When AsClInLi (space group P-6m2) is calculated with PBEsol, the density of states N(E) averaged over approximately EF ± 0.2 eV is 1.142 states/eV per atom and the Fermi-surface average of vF is 2.242 10⁵ m/s.
We ran PBE+U on CoF10Mg2Sr2 (space group C2/m) and found that its maximum local spin moment is 2.790 μB.
We ran RPBE on HSbSr2 (space group P4/mmm) (in the Sr2SbF lattice) (remark: doubtful) and found that its density of states N(E) averaged over approximately EF ± 0.2 eV is 0.019 states/eV per atom.
When ordered Hf0.75Zr0.25C (space group R-3m) (-0.75% uniaxial deformation along [0001]) is calculated with PBEsol, the density of states N(E) averaged over approximately EF ± 0.2 eV is 0.144 states/eV per atom.
We ran HSE06 on a sheet of Sn4S3Se (remark: doubtful) and found that its CBM depth below vacuum is 3.14 eV.
We ran HSE06@PBE on ordered Ga0.5Al0.5N (space group Pmn21) and found that its calculated bandgap energy is 4.03 eV.
We ran PBE+D3(BJ) on Mo2SSe3 (space group P3m1) (+2.4% uniaxial strain along [0001]) and found that its electron effective mass is 0.68 m_0.
When macedonite (O3PbTi) (+0.8% equibiaxial strain in (001)) is calculated with PBEsol, the out-of-plane strain ε⊥ for the (001) orientation is -1.996 %.
When PtSi (space group I-4m2) (in the SiSn lattice) is calculated with WC, the density of states N(E) averaged over approximately EF ± 0.2 eV is 0.631 states/eV per atom and the Fermi-surface average of vF is 6.126 10⁵ m/s.
When C5Co4Fe7Mo6 (space group C2/m) is calculated with PBE, the ΔEf is -0.01 eV/atom.
When Au2CdLiPt4 (space group Pmmm) is calculated with LDA, the density of states N(E) averaged over approximately EF ± 0.2 eV is 0.504 states/eV per atom.
When CaO9Pb2Ta3 (space group P4/mmm) is calculated with PBEsol, the a is 4.023 Å, the cell length c is 12.08 Å, the ρ is 9.698 g cm⁻³, the mean nearest-neighbor separation is 2.162 Å, the shortest O nearest-neighbour distance is 1.972 Å and the maximum first-shell O–neighbour separation r_max is 2.043 Å.
When NaBO2 (space group P21/c) is calculated with SevenNet-l3i5 (machine-learned potential), the Voigt–Reuss–Hill shear modulus is 18.17 GPa, the Hill Young's modulus EH is 46.98 GPa, the polycrystalline Poisson's ratio ν (Hill average) is 0.292, the longitudinal sound velocity vl (polycrystalline) is 5.550 km s⁻¹, the aggregate shear-wave velocity VS is 3.006 km s⁻¹ and the Debye temperature from elastic constants is 418.6 K.
We ran GFN1-xTB (tight binding) on W4GaS8 (space group F-43m) (-0.75% biaxial strain in the (001) plane) and found that its mean atomic volume is 17.7 Å3/atom.
We ran PBEsol+SOC on Au3Bi (space group Fm-3m) and found that its calculated bandgap energy is 0.00 eV.
When CdVO2S (space group P4/mmm) is calculated with PBE, the mean atomic volume is 14.3 Å3/atom.